DFT results

Crystal  Symmetry  Case  Theory  Result
Ge2Rh3Zr(10-10) surface  P63/mmc  thickness t = 11.0 Å  r2SCAN  density of states within about 0.2 eV of the Fermi energy 0.425 states/eV per atom
FeZn2(001) surface  Cmcm  thickness t = 10.5 Å  PBEsol  density of states within about 0.2 eV of the Fermi energy 0.622 states/eV per atom; maximum site-projected spin moment 2.471 μ_B